DFT results

TASK run on Si on Zn's site near the interface of amorphous HfO2 on amorphous InGaZn4O7, 2.3 Å into the amorphous InGaZn4O7 from interface 1 (remark: one site in one model; shallow levels aren't counted) finished: thermodynamically stable charge state for all Fermi levels in the gap of amorphous InGaZn4O7 = 2 e